DFT results

PBEsol predicts that ordered Sn₀.₅Si₀.₅O₂ (space group Cmmm) has a formation energy of -2.12 eV per atom.
PET-OMAD-S (machine-learned potential) predicts that AlSnN₂Br (space group I4̄m2) has a formation energy of -0.23 eV per atom.
PBE+rVV10L predicts that scheelite-type zirconium orthogermanate (remark: doubtful: it includes the strain energy of another functional's geometry) has a formation energy of -2.61 eV per atom.
PBE gives Ga4ScAlN6 (space group Cm) a formation energy of -0.76 eV per atom.